{"compound": "Th3Y4Te12", "space_group": "Cm, No. 8", "method": "r²SCAN+rVV10", "heat of formation [eV atom⁻¹]": -1.5}
{"compound": "BeMgNa2N2", "space_group": "Cmc21, No. 36", "method": "PBE", "heat of formation [eV atom⁻¹]": -0.3}